First-principles data

* (110)-oriented NaCl-type TmN surface, half a layer of TmN termination above TmN, from the bulk band edges: DFT-HSE06 (remark: 4f levels left out) electron affinity χ 2.86 eV
* BaMnFeF7 in P21/c, (011) surface, ending in F over F, half a plane of F and BaFeF, from the bulk band edges: r2SCAN+U electron affinity χ 4.46 eV
* (130)-oriented BiCd2O6As surface in Cmc21, CdO termination above O, from the bulk band edges: DFT-HSE06 electron affinity χ 3.13 eV
* (011)-oriented NiLa2BaO5 surface in Immm, half a layer of Ba termination above O, from the bulk band edges: DFT-HSE06 electron affinity χ 0.08 eV
* wollastonite-2M (CaSiO3), (001) facet, O termination above Ca and SiO, from the bulk band edges: DFT-HSE06 electron affinity χ 0.64 eV
* (10-14)-oriented HoRbSe2 surface in R-3m, Se termination above RbHo, from the bulk band edges: DFT-HSE06 (remark: 4f levels left out) electron affinity χ 2.27 eV
* (10-11)-oriented ScY2N3 surface in P-3m1, half a layer of Sc termination above N, from the bulk band edges: DFT-r2SCAN electron affinity χ 2.36 eV
* (001)-oriented In2Ag2Te3S surface in C2, Ag termination above Te, from the bulk band edges: DFT-HSE06 electron affinity χ 4.41 eV
* Sr3Ge2As4 in P21/c, (010) surface, ending in Sr2As over As, from the bulk band edges: DFT-HSE06 electron affinity χ 2.92 eV
* (110)-oriented Y3SbO7 surface in Cmcm, half a layer of O termination above 2 O and Y, from the bulk band edges: DFT-r2SCAN electron affinity χ 2.39 eV
* (001)-oriented AgNH3Br surface in P21/m, H termination above 2 H, from the bulk band edges: DFT-HSE06 electron affinity χ 2.07 eV
* (211)-oriented B2 BaSe surface, BaSe termination above BaSe, from the bulk band edges: DFT-HSE06 electron affinity χ 2.37 eV; vs lab value: BaSe (cubic, Fm-3m): electron affinity = 0.95 eV (298 K)
* (110)-oriented cubic MgPb2TeO6 surface, 2 O termination above Pb2MgTeO2, from the bulk band edges: DFT-r2SCAN electron affinity χ 3.16 eV
* (01-15)-oriented delafossite CuYO2 surface in R-3m, half a layer of Cu termination above YO2, from the bulk band edges: DFT-r2SCAN electron affinity χ 1.56 eV
* (02-21)-oriented IrSrBa3O6 surface in R-3c, O termination above O, BaSrO (out of BaSrO2) and O, from the bulk band edges: DFT-r2SCAN electron affinity χ 2.81 eV
* (001)-oriented MoMgTeO6 surface in P21212, 2 O termination above Mo, from the bulk band edges: DFT-HSE06 electron affinity χ 4.58 eV